First-principles data

We ran r2SCAN on SrMoC [No. 129] and found that its volume per atom is 24.7 Å3/atom.
We ran r2SCAN on Mg3Au2Al5 [No. 12] and found that its volume per atom is 18.4 Å3/atom.
When V2MnCo3Si2 [No. 224] is calculated with r2SCAN, the volume per atom is 11.1 Å3/atom.
We ran r2SCAN+U on Cu2VO3 [P21] and found that its volume per atom is 11.2 Å3/atom.
We ran r2SCAN+U on Ga3VO6 [No. 15] and found that its volume per atom is 10.6 Å3/atom.
When W2Al4Si [No. 10] is calculated with r2SCAN, the volume per atom is 14.5 Å3/atom.
When CaIn2O2 [No. 164] is calculated with r2SCAN, the volume per atom is 19.4 Å3/atom.
We ran r2SCAN on BaNiTe3 [No. 14] and found that its volume per atom is 32.1 Å3/atom.
When InVTe3 [No. 11] is calculated with r2SCAN+rVV10, the volume per atom is 30.6 Å3/atom.
We ran r2SCAN on KCr4O8 [No. 87] and found that its volume per atom is 10.7 Å3/atom.
When Sr8Ti5Re3O24 [No. 2] is calculated with r2SCAN+U, the volume per atom is 12.2 Å3/atom.
When chalcopyrite-ordered Ga2SbAs is calculated with r2SCAN+rVV10, the volume per atom is 25.3 Å3/atom.
We ran r2SCAN on LiScMg2Cr4Si4 [No. 99] and found that its volume per atom is 16.6 Å3/atom.
When B5C38N5 [No. 8] is calculated with r2SCAN, the volume per atom is 9.3 Å3/atom.
When LiBaNbTe4 [I-4] is calculated with r2SCAN+rVV10, the volume per atom is 36.8 Å3/atom.
When GeRu2O6 [P42/mnm] is calculated with r2SCAN, the volume per atom is 10.2 Å3/atom.